At the B3LYP-D4/C-PCM level, the third transition state in the aqueous cleavage of the Si-N bond of SiF3-NHSiH3 (a cluster model of silicon nitride) by water (helped by ethylenediamine) (3 further explicit waters, etchant at 1 mol/L, associative path; at this point: H transfer) shows a Si-N distance (bond to the leaving group) of 1.809 Å and a magnitude of the imaginary frequency of 320 cm-1.
According to ωB97X-D3(BJ), the reactant complex of the gas-phase reaction Si(CH3)3(N(CH3)2) + Si(NH2)(OSiH3)3 → Si(CH3)3(NH2) + Si(OSiH3)3(N(CH3)2) (singlet; second reactant: a molecular model of an amino group on oxide; surface modeled: silicon oxynitride) has a Si-N distance (shorter bond that the reaction breaks) of 1.69 Å, a Si-N Mayer bond order (shorter bond that the reaction breaks) of 1.36, a Si-N distance (longer bond that the reaction breaks) of 1.75 Å, a Si-N Mayer bond order (longer bond that the reaction breaks) of 0.97, a Si-N distance (shorter bond that the reaction forms) of 3.95 Å and a Si-N Mayer bond order (shorter bond that the reaction forms) of 0.00.
At the ωB97X-D3(BJ) level, gaseous Si(NEtMe)(OMe)3⁺ (doublet, cation of: (ethylmethylamino)trimethoxysilane) shows a Si-N distance of 1.833 Å, a Si-O distance (center to ligand) of 1.601 Å, a smallest N-Si-O angle of 100 degrees, a largest N-Si-O angle of 106 degrees, a smallest O-Si-O angle of 112 degrees and a largest O-Si-O angle of 118 degrees.
According to B3LYP-D4/C-PCM, the fourth transition state in the aqueous cleavage of the Si-N bond of SiF3-N(SiH3)2 (a cluster model of silicon nitride) by HCl (3 further explicit waters, etchant at 1 mol/L, its parts already together, associative path; at this point: Si-Cl forms and H transfer) has a Si-N distance (bond to the leaving group) of 1.952 Å, a magnitude of the imaginary frequency of 52 cm-1, a Si-Cl distance (forming bond) of 3.137 Å and an angle between the forming bond and the bond to the leaving group of 79 degrees.
According to B3LYP-D4/C-PCM, the first transition state of the Si-N bond-breaking wet-etch reaction between aqueous H3PO4 and Si(OH)2F-NHSiH3 (SiN_x cluster model) (3 further explicit waters, etchant at 1 mol/L, associative path; at this point: Si-O forms) has a Si-N distance (bond to the leaving group) of 1.705 Å, a magnitude of the imaginary frequency of 117 cm-1, a Si-O distance (forming bond) of 2.276 Å and an angle between the forming bond and the bond to the leaving group of 81 degrees.
According to B3LYP-D4/C-PCM, the second transition state in the aqueous cleavage of the Si-N bond of Si(NH2)2(OH)-NHSiH3 (a cluster model of silicon nitride) by water (helped by NH4⁺) (3 further explicit waters, etchant at 1 mol/L, associative path; at this point: H transfer) has a Si-N distance (bond to the leaving group) of 1.887 Å and a magnitude of the imaginary frequency of 1092 cm-1.
At the B3LYP-D4/C-PCM level, the first transition state in the aqueous cleavage of the Si-N bond of SiH(NH2)2-NHSiH3 (a cluster model of hydrogen-rich nitride or polysilazane) by HF (3 further explicit waters, etchant at 1 mol/L, associative path; at this point: Si-F forms) shows a Si-N distance (bond to the leaving group) of 1.705 Å, a magnitude of the imaginary frequency of 78 cm-1, a Si-F distance (forming bond) of 2.739 Å and an angle between the forming bond and the bond to the leaving group of 75 degrees.
At the B3LYP-D4/C-PCM level, the fourth intermediate in the aqueous cleavage of the Si-N bond of Si(NH2)3-NH2 (a cluster model of silicon nitride) by HF with H3O⁺ (3 further explicit waters, etchant at 1 mol/L, its parts already together, associative path; at this point: adduct) shows a Si-N distance (bond to the leaving group) of 1.690 Å, a Si-O distance (new bond) of 1.639 Å and an angle between the new bond and the bond to the leaving group of 125 degrees.
According to B3LYP-D4/C-PCM, the fourth intermediate in the aqueous cleavage of the Si-N bond of Si(NH2)3-NHSi(OH)3 (a cluster model of silicon nitride) by water (helped by H3PO4) (3 further explicit waters, etchant at 1 mol/L, associative path; at this point: adduct) has a Si-N distance (bond to the leaving group) of 1.769 Å.
At the ωB97X-D3(BJ) level, the gas-phase silylation Si(CH3)3(N(CH3)2) + SiH4 → CH3Si(CH3)2SiH3 + HN(CH3)2 shows a Si-N distance (reacting bond in the first reactant) of 1.74 Å, a Si-N Mayer bond order (reacting bond in the first reactant) of 1.07, a Hirshfeld charge on the Si in the first reactant of 0.41 e, a H-Si distance (reacting bond in the second reactant) of 1.48 Å and a H-Si Mayer bond order (reacting bond in the second reactant) of 0.96.
According to B3LYP-D4/C-PCM, the sixth transition state in the aqueous cleavage of the Si-N bond of Si(NH2)2F-NHSiH3 (a cluster model of silicon nitride) by water (helped by H3PO4) (3 further explicit waters, etchant at 1 mol/L, associative path; at this point: Si-O forms) has a Si-N distance (bond to the leaving group) of 1.761 Å, a magnitude of the imaginary frequency of 90 cm-1, a Si-O distance (forming bond) of 2.460 Å and an angle between the forming bond and the bond to the leaving group of 173 degrees.
According to B3LYP-D4/C-PCM, the fourth transition state in the aqueous cleavage of the Si-N bond of SiF3-NHSiH3 (a cluster model of silicon nitride) by H3PO4 (3 further explicit waters, etchant at 1 mol/L, associative path; at this point: Si-N breaks and 3 H transfers) has a Si-N distance (bond to the leaving group) of 3.396 Å and a magnitude of the imaginary frequency of 42 cm-1.